Simulation summary

tetragonal ordered Ta0.2Nb0.8W in P4/mmm, point defect V_W^{0} (site 1 of 3), periodic cell with 40 atoms by r²SCAN -> mean density of states in a window of roughly ±0.4 eV centred on E_F 0.754 states/eV per atom
cubic Mg3InO in Pm-3m by SevenNet-0 (machine-learned potential) -> mean atomic volume 16.7 Å³ per atom
cubic Ni3ZnC in Pm-3m by r²SCAN -> mean density of states in a window of roughly ±0.4 eV centred on E_F 0.680 states/eV per atom
tetragonal FeCu2Al4 in I4/mmm, point defect Co_Cu, dopant: Co, 10% by r2SCAN+rVV10 -> mean density of states in a window of roughly ±0.4 eV centred on E_F 0.484 states/eV per atom
Mg12InSn3 in P4/mmm, neutral Mg vacancy (site 5 of 5), 32-atom cell, from the pure elements by DFT-LDA (remark: doubtful: it includes the strain energy of another functional's geometry) -> formation enthalpy 0.74 eV
LaIrZn, thin film exposing the (11-20) face, t ≈ 11 Å, outermost Ir atoms replaced with Co by HSE (remark: doubtful: this k-mesh is coarse for a metal) -> work function 3.12 eV
cubic BaSrZrMnO6 in F-43m by r²SCAN (remark: not the ground state; doubtful) -> conduction-band effective mass 0.50 m0
tetragonal NbIr4Al5 in P4/mmm, point defect Sn_Al (site 3 of 3), 1-in-20 replacement by r2SCAN+SOC -> mean density of states in a window of roughly ±0.4 eV centred on E_F 0.302 states/eV per atom
In2TeS, sheet by HSE -> calculated widest gap in the density of states around E_F 1.673 eV, calculated ε(lowest unoccupied) − ε(highest occupied) 1.673 eV
rhombohedral HfPd4Al3 in R-3m, point defect Ta_Hf, 1-in-4 replacement by r²SCAN -> ΔE_sub 1.41 eV
Be17Ta2 in R-3m, neutral Be-on-Ta antisite, 38-atom cell by WC -> mean density of states in a window of roughly ±0.4 eV centred on E_F 0.157 states/eV per atom
tetragonal dihafnium silicide in I4/mcm, point defect Na_Si, 1-in-8 replacement by GGA-PBEsol -> mean density of states in a window of roughly ±0.4 eV centred on E_F 0.558 states/eV per atom